{"formula": "tetragonal YCu₂Ge₂", "sg": "I4/mmm", "xc": "PBEsol", "unit cell dimension a [Å]": 4.009, "lattice constant c [Å]": 10.21, "calculated density [g cm⁻³]": 7.311, "mean nearest-neighbor separation [Å]": 2.542, "minimum nearest-neighbour distance [Å]": 2.406, "observed": "a = 4.035, c = 10.303 Å (CeAl2Ga2 type)"}
{"formula": "hexagonal TaMoS₄", "sg": "P6̄m2", "xc": "PBE+D3(BJ)", "density of states within about 0.4 eV of the Fermi energy [states/eV per atom]": 0.327}
{"formula": "wurtzite indium nitride(101̄0) surface", "case": "film 9.3 angstroms in thickness", "xc": "HSE06", "ionization potential (IP) [eV]": 5.7}
{"formula": "La4AlGa3O12", "sg": "R-3", "xc": "PBE+D3", "conduction-band effective mass [m₀]": 0.54}
{"formula": "CaCl2-type CaBr2", "sg": "Pnnm", "case": "(001) surface, 10.8 Å film", "xc": "HSE06", "CBM depth below vacuum [eV]": 1.8}
{"formula": "tetragonal hafnium oxide(100) surface", "case": "film 5.4 angstroms in thickness", "xc": "HSE06@PBE", "calculated Eg [eV]": 4.3, "observed": "bulk HfO2 (phase not stated): band gap = 5.68 eV (approximate value)"}
{"formula": "trigonal TiSiC₂", "sg": "P3m1", "xc": "PBEsol", "unit cell dimension a [Å]": 3.176, "lattice constant c [Å]": 15.90}
{"formula": "Ga2PSb", "sg": "P3m1", "case": "neutral P vacancy, 36-atom cell, from the pure elements", "xc": "PBEsol", "E_f [eV]": 1.6}
{"formula": "15R-SiC", "sg": "R3m", "case": "neutral Si vacancy (site 2 of 5), 70-atom cell", "xc": "r2SCAN", "average displacement of first-nearest-neighbor atoms away from the defect site [Å]": 0.172, "maximum change in position of a host atom [Å]": 0.173}
{"formula": "In3Al3P3Sb2As", "sg": "Pmm2", "xc": "PBE", "density of states within about 0.4 eV of the Fermi energy [states/eV per atom]": 0.044, "modulus of rigidity (Hill average) [GPa]": 30.15, "VRH Young's modulus [GPa]": 76.56, "maximum phonon frequency at Γ (simulation cell) [cm⁻¹]": 390.0, "excess enthalpy over a mechanical mixture of Pmm2 InAlPAs and Pmm2 InAlPSb [meV atom⁻¹]": 10.70, "ν (Hill average)": 0.270}
{"formula": "orthorhombic Ta₃TiSi₈", "sg": "C222", "xc": "LAK", "density of states within about 0.4 eV of the Fermi energy [states/eV per atom]": 0.274}
{"formula": "cubic tantalum carbide (TaC)", "sg": "F4̄3m", "case": "(110) surface plane, film 13.6 angstroms in thickness", "xc": "LDA", "remark": "doubtful: it includes the strain energy of another functional's geometry", "surface energy [J/m²]": 2.5, "observed": "TaC (phase not stated): mean surface energy = 1.29 J/m² (1373 K)"}
{"formula": "trigonal LiCuCl₂", "sg": "P3m1", "xc": "PBE", "modulus of rigidity (Hill average) [GPa]": 9.96, "VRH Young's modulus [GPa]": 27.20, "second-order elastic constant C11 [GPa]": 49.72, "second-order elastic constant C12 [GPa]": 30.23, "second-order elastic constant C13 [GPa]": 22.94, "second-order elastic constant C33 [GPa]": 53.46}
{"formula": "LiFe6Ge4", "sg": "R-3m", "case": "(0001) surface, 19.1 Å film", "xc": "PBEsol", "remark": "doubtful", "spin polarization near the Fermi level [%]": -56.01}
{"formula": "monoclinic Zn₃S₂Se", "sg": "Cm", "xc": "PBEsol", "calculated Eg [eV]": 1.7}
{"formula": "trigonal InGa₅N₆(101̄0) surface", "sg": "P31m", "case": "film 14.6 angstroms in thickness", "xc": "PW91", "CBM depth below vacuum [eV]": 4.5}